First-principles data

PBEsol gives ThCo2Ge2 (P4/nmm) (spins alternating (100) planes) (remark: doubtful) a net magnetic moment of 0.00 μB/atom.